Simulation summary

* NaTlBaO$_3$ (C2/c): DFT (r2SCAN) enthalpy of formation -1.7 eV atom⁻¹